First-principles data

Q: What does r²SCAN give for the 17 O atoms (those within 4 Å of the defect) at an O vacancy holding two H (charge 0; as two H on metals; the missing O was bonded to 2 In and 2 Zn; nearest metals In at 1.9 Å, In at 2.2 Å, Zn at 2.3 Å, Zn at 2.3 Å and Ga at 3.4 Å) in low-density amorphous InGaZnO4 (5.24 g/cm³) (remark: not checked against measurements; a learned potential made the glass)?
A: The mean O 1s ΔBE (initial state, same atoms, defective minus defect-free) is 0.04 eV.